SiClN(CH3)2(a) → SiN(CH3)2(a) + Cl(a) on NiSi(111)-Ni/Si
functional: rev-vdW-DF2
Si-Cl bond length in the transition state (breaking bond): 2.94 Å
transition-state imaginary-mode wavenumber with immobile slab atoms, sign dropped: 85 cm-1
net QTAIM charge on the adsorbate in the transition state: -0.79 e
ΔZPE‡ (forward): -0.02 eV

chlorine loss from adsorbed SiCl2I2 (SiCl2I2* → SiClI2* + Cl*) on the Mo/Si-terminated (110) slab of tetragonal MoSi2
functional: rev-vdW-DF2
Si-Cl bond length in the transition state (breaking bond): 3.65 Å
transition-state imaginary-mode wavenumber with immobile slab atoms, sign dropped: 25 cm-1
net QTAIM charge on the adsorbate in the transition state: -0.88 e
ΔZPE‡ (forward): -0.01 eV